Calculated properties

According to PBEsol on HSE06 geometries, the Hf-O pair (Hf_Al–O_i) in α-aluminium oxide (charge +2, spin 1/2, about C1 symmetry, nucleus: Al with 6 O at 1.75 to 1.93 Å, 1.78 Å from the atom with the most spin) has a ²⁷Al CQ of -11.0 MHz and an atomic spin population (Voronoi partitioning) of -0.004 electrons.